Simulation summary

crystal; symmetry; functional; result; experiment
Zr2Te3; No. 163; r2SCAN; formation energy -1.07 eV/atom; -
NbVO4; C2/m; derived from displacements and Berry phases for the dielectric response (r²SCAN+U); mean frequency of the polar vibrations 307 cm⁻¹; -
Zr5AuIn2; No. 123; PBEsol; "shear modulus 44 GPa; Young's modulus 116 GPa"; -
olivine-type Ca2SnS4; -; Boltzmann equation in r²SCAN; "share of the lattice thermal conductivity that is tunnelling between modes at 300 K by the Boltzmann equation in r2SCAN 6.86 %; ratio of the best direction's lattice thermal conductivity to the worst's at 300 K by the Boltzmann equation in r2SCAN 1.65; lattice thermal conductivity in its worst direction at 300 K by the Boltzmann equation in r2SCAN 2.53 W/(m K); mean width of the phonons, as a share of their frequency, at 300 K by the Boltzmann equation in r2SCAN 1.64 %; mean lattice thermal conductivity in r2SCAN at 300 K 3.47 W/(m K)"; -
LiCrSi2O6 (2 2 -1) surface; No. 15; r²SCAN+U; surface energy 1.44 J/m2; -
La2Pd5Ga3; No. 115; r2SCAN; volume 19.5 Å³/atom; -
Cu2CdSiS4; Pmn21; r2SCAN; calculated least direct gap 1.44 eV; band gap = 2.45 eV (orthorhombic)
LiHgVO4; P-421m; r²SCAN+U; formation energy -1.87 eV/atom; -
YGe3 (1 3 1) surface; No. 63; PBEsol; work function 3.88 eV; -
KAu(SO4)2; C2/c; the Bethe-Salpeter equation for an X-ray absorption spectrum (on r²SCAN's bands); cross-section at the first peak of the S K edge by the Bethe-Salpeter equation 0.79 Mb; -
SrAg2Bi2; No. 129; r2SCAN; "density 8.43 g/cm³; energy above competing phases 55 meV/atom; cohesive energy 2.80 eV/atom; states at Fermi level 0.27 per eV per atom"; -
HfZr3O8; P1; HSE06; calculated band gap 5.54 eV; -